Task: estimate the r2SCAN result for tetragonal intermetallic ScTi2Ta (P4/mmm, No. 123).
Answer: volume-normalized absorption cross section of a small nanosphere in water (400–700 nm) 15 μm²/μm³ and volume-normalized absorption cross section of a small nanosphere in water (700–1350 nm) 5.8 μm²/μm³

Task: estimate the r2SCAN result for tetragonal chromium nickel germanide Cr2Ni9Ge (P4/mmm, No. 123).
Answer: formation energy from the elements -0.06 eV/atom

Task: estimate the r2SCAN result for rhombohedral intermetallic Hf2ZnAl3 (R-3m, No. 166).
Answer: electronic density of states at the Fermi level N(EF) 0.33 per eV per atom

Task: estimate the r2SCAN result for Y2RhSbO7 (Imma).
Answer: hole mass along the a-axis 1.2 m0, mh* along c 1.8 m0 and mh* along b 2.7 m0

Q: What does r2SCAN give for triclinic Sc4Zr3O12 (scandium zirconate) (P-1, No. 2)?
A: The cell volume per atom is 11.7 Å³/atom.

Task: estimate the r2SCAN result for orthorhombic intermetallic Mg3Ag3Ga8 (Immm, No. 71).
Answer: unscreened Drude plasma frequency ħω_p 5.10 eV, smallest eigenvalue of the unscreened plasma frequency tensor 4.40 eV, lowest plasmon frequency 13.28 eV, LSPR quality factor −ε′/ε″ (λ = 633 nm) 0.30, solar absorptance αs (opaque) 30 % and luminous transmittance of a 10 nm thick film 10 %

Task: estimate the r2SCAN result for tetragonal intermetallic CaPd8Pt4 (I4/mmm, No. 139).
Answer: Ca-site Vzz 0.26 ×10²¹ V/m², asymmetry parameter of the electric field gradient at Ca 0.00, unsigned quadrupole coupling constant (QCC) of Ca 0.253 MHz and max. NQR freq. (Ca) 0.054 MHz

Q: What does r2SCAN give for orthorhombic intermetallic CaPd6Bi6 (Immm, No. 71)?
A: The plasma frequency is 3.99 eV, the RMS Fermi velocity is 5.09 ×10⁵ m/s, the product of resistivity and mean free path is 17.7 ×10⁻¹⁶ Ω m², the ωp,min is 3.70 eV, the plasma frequency along the direction where it is highest is 4.35 eV and the product of resistivity and electron mean free path along the most favourable axis is 17.3 ×10⁻¹⁶ Ω m².

Task: estimate the r2SCAN result for YRh3H6 (R32).
Answer: Y-site Vzz 0.50 ×10²¹ V/m² and asymmetry parameter of the electric field gradient at Y 0.00

Task: estimate the r2SCAN result for monoclinic intermetallic TiAu9 (C2/m, No. 12).
Answer: worst-axis ρ0λ 21.6 ×10⁻¹⁶ Ω m²

Q: What does r²SCAN+rVV10 give for triclinic C12H9NO3S2 (P-1, No. 2)?
A: The average Bader volume of C is 9.0 Å3, the average Bader volume of H is 6.2 Å3, the average Bader volume of O is 13.7 Å3, the average Bader volume of N is 22.4 Å3 and the average Bader volume of S is 23.7 Å3.

Q: What does r2SCAN give for orthorhombic intermetallic ScZr3Ir2 (Pmc2_1, No. 26)?
A: The formation energy from the elements is -0.80 eV/atom.